DFT results

Formula  Case  Method  Remark  Energy of the crystal that it was cut from relative to the bulk α (corundum, R-3c) phase [meV per cation]
a free-standing (001) film of 6 cation layers cut from θ (C2/m) Al2O3  indexed on a 11.8 × 2.9 × 5.6 Å cell, in-plane lattice relaxed, with areas as cut, bare  r2SCAN on r2SCAN+rVV10 geometries  not checked against measurements  54.6